Computed values

Formula	Symmetry	Case	Functional	Remark	ΔEf [eV]
SrMgPt2Si2	P-3m1	neutral Mg interstitial, 54-atom cell, from the pure elements	HSE06	doubtful: it includes the strain energy of another functional's geometry	2.07
As4 Ga3 In3 P2	P3m1	neutral P-on-Ga antisite defect (site 3 of 3), 48-atom cell, from the pure elements	r²SCAN	doubtful	2.34
Cd8 S6 Se1 Te1	R3m	neutral Cd vacancy (site 5 of 8), 48-atom cell, from the pure elements	r²SCAN	-	4.40
InAl7PAs7	Cm	neutral As vacancy (site 1 of 5), 32-atom cell, from the pure elements	PBEsol	-	3.81
P1 S1 Y1 Zn1	-	neutral P-on-S antisite defect in a sheet, 32-atom cell, from the pure elements	PBEsol	-	3.27
La2Pt3NiAl4	P-4m2	neutral Pt interstitial, 30-atom cell, from the pure elements	HSE06	doubtful: it includes the strain energy of another functional's geometry	-1.11
Ag8 Cu1	P-3m1	neutral Cu vacancy, 36-atom cell, Ag-rich	r2SCAN+SOC	doubtful: it includes the strain energy of another functional's geometry	0.96
ordered Zr3In0.5Al0.5	Pm-3	neutral Al-on-In antisite defect, 32-atom cell, from the pure elements	PBEsol+D3(BJ)	-	0.14
Bi1 Sb2 Te4	R-3m	neutral Sb-on-Te antisite defect (3-fold site), 28-atom cell, from the pure elements	rVV10	-	-0.04
In1 Mg9 Sn2	P4/mmm	neutral H interstitial, 24-atom cell, from the pure elements	PBEsol	-	0.05
Ag2 Au9 Sn1	P4/mmm	neutral Sn-on-Au antisite defect (site 3 of 4), 24-atom cell, from the pure elements	vdW-DF3-opt1	doubtful: it includes the strain energy of another functional's geometry	-0.34
MgZrGe2O7	C2	neutral O vacancy (site 3 of 4), 33-atom cell, from the pure elements	MACE-MPA-0 (machine-learned potential)	-	3.38
Ag7 Ga2 Mg3	I4/mmm	neutral Mg vacancy (12-fold site), 24-atom cell, from the pure elements	PBEsol	-	1.78
Co2 Ir1 Nb1	P4/mmm	neutral Nb vacancy, 32-atom cell, from the pure elements	mBEEF	doubtful: it includes the strain energy of another functional's geometry	4.93
Al7 Cu1	P4/mmm	neutral Cu-on-Al antisite defect (site 4 of 4), 32-atom cell, Al-rich	HSE06	doubtful: it includes the strain energy of another functional's geometry	-0.28
Li1 Ni2 P2	I4/mmm	neutral P vacancy, 25-atom cell, from the pure elements	MACE-MPA-0 (machine-learned potential)	-	1.99
Ag2 Mg4 Pd1	R-3m	neutral Mg-on-Pd antisite defect, 28-atom cell, from the pure elements	OFR2	doubtful: it includes the strain energy of another functional's geometry	1.35
C4 Mo1 Si1 W2	P3m1	neutral C vacancy (next to 3 Mo and 1 W), 32-atom cell, from the pure elements	r²SCAN	-	0.35
Al1 As3 In2	P-3m1	neutral Al-on-As antisite defect (next to 6 In), 24-atom cell, from the pure elements	r²SCAN	doubtful	1.04
In1 Ir1 Y2	P4/mmm	neutral Ir vacancy, 32-atom cell, from the pure elements	HSE06	doubtful: it includes the strain energy of another functional's geometry	1.15
Al1 Ca2 La1 N1	P4/mmm	neutral La-on-Al antisite defect, 30-atom cell, from the pure elements	HSE06	doubtful: it includes the strain energy of another functional's geometry	2.43
Cl4 Ge1 Mn1	C2/m	neutral Ge-on-Mn antisite defect, 36-atom cell, from the pure elements	r2SCAN+rVV10	-	2.39
Fe2PtNi	I4/mmm	neutral Pt vacancy, 32-atom cell, from the pure elements	SevenNet-l3i5 (machine-learned potential)	-	3.22
Nb3 W1	R-3m	neutral Nb vacancy, 32-atom cell, Nb-rich	PET-MAD-S 1.6 (machine-learned potential)	-	2.99